Calculated properties

crystal, space group, system, functional, remark, result, experimental value
CeTe3, -, "sheet, +1% biaxial strain in its plane", DFT-LDA, doubtful, density of states within about 0.2 eV of the Fermi level 1.602 states/eV per atom; spin polarisation near the Fermi level 79.16 %, -
La2NiP2Se, P-6m2, -, DFT (PBEsol), -, net moment 0.33 μB/atom, -
Rb2TeCl3Br3, "R3m, No. 160", "ε_[11-20] = +1.5%, uniaxial", HSE06@PBE, -, calculated smallest direct gap 3.169 eV, -
Mg6Se5Te, "P3m1, No. 156", -, r2SCAN meta-GGA, -, bulk modulus 47 GPa, -
Fe2Ga3Al3, "P2/m, No. 10", under biaxial strain of +1% in the (001) plane, DFT (PBE), -, volume 16.2 Å³/atom, -
InGa3Sb4, Pmm2, -, RPBE+D3, doubtful: it includes the strain energy of another functional's geometry, energy of formation -0.16 eV/atom, -
ZrWTi2N4, P-3m1, -, DFT (PBEsol), -, volume 10.3 Å³/atom, -
FePtP, "P-62m, No. 189", -, DFT (PBE), -, lattice constant a 6.224 Å; lattice constant c 3.754 Å; density 11.15 g/cm³; mean distance to the nearest neighbour 2.316 Å, -
HgS (mercuric sulfide), "P6_3mc, No. 186", under biaxial strain of +2.25% in the (0001) plane, DFT (PBEsol), -, "energy relative to the unstrained cell 7.564 meV/atom; mean in-plane stress, positive in tension 2.145 GPa", -
La2Ti2O7, Fd-3m, on the lattice of La2Zr2O7, DFT-LDA, -, calculated smallest direct gap 2.579 eV, unstrained La2Ti2O7 (P21): optical gap 4.0 eV
InAl3Sb4, "Pmm2, No. 25", under biaxial strain of -2.25% in the (100) plane, DFT (PBE), -, lowest optical phonon at the zone centre (negative if imaginary) 44.56 cm⁻¹, -
MgCdIn4O8, "F-43m, No. 216", -, DFT (PBEsol), -, lattice constant a 9.089 Å; density 6.405 g/cm³; mean distance to the nearest neighbour 2.134 Å, -
PbCdSSe, R3m, at 1 GPa, LDA (VWN), -, mean electron mass 0.20 m_e, -
CoRhAl, "P3m1, No. 156", -, LAK, -, density of states within about 0.2 eV of the Fermi level 0.496 states/eV per atom; mean Fermi velocity 4.329 10⁵ m/s; spin polarisation near the Fermi level -15.53 %; largest spin moment on one atom 1.854 μB, -
AlNbO4 (aluminium niobate), "P-4m2, No. 115", at 20 GPa, DFT (PBE), doubtful, hole mass (harmonic mean over directions) 1.239 m_e, -
Sn2Ge3SiN8, "Cm, No. 8", under biaxial strain of +1% in the (001) plane, HSE06@PBE, -, calculated band gap 2.22 eV, -